Calculated properties

Tl₃SCl (C2/m)
functional: rVV10
hole effective mass (harmonic mean over directions): 0.474 m₀
G_VRH: 6.27 GPa
Young's modulus (Voigt–Reuss–Hill average): 17.26 GPa
ν_VRH: 0.376
longitudinal sound velocity vl (polycrystalline): 2.087 km/s

TiAgRbF₆ (P312), cell parameters taken from KAgTiF₆
functional: r2SCAN+D3(BJ)-ATM
lowest optical phonon frequency at Γ (imaginary shown as negative): -61.74 cm⁻¹
relative permittivity εr (electronic contribution, averaged over directions): 2.327
directionally averaged long-wavelength refractive index: 1.526
double refraction (ne − no): -0.101

PdSn₂TeS₄Se (P1)
functional: DFT (r2SCAN)
hole effective mass (harmonic mean over directions): 0.504 m₀

La₂YMgO (P4/mmm)
functional: MACE-MPA-0 (machine-learned potential)
K0: 54 GPa